First-principles data

Within PBEsol, Sr₂ZrHfO₆ (I4/m, #87) is found to have a volume of 14 Å3/atom.
Within optB88-vdW, BaScAlB₂O₇ (R3, #146) is found to have a volume of 16 Å3/atom.
Al6As5P (P31m) was studied in PBE, where its volume equals 23 Å3/atom.
Within PET-OMat-S (machine-learned potential), Al₆AsP₂Sb₃ (Cm, #8) is found to have a volume of 26 Å3/atom.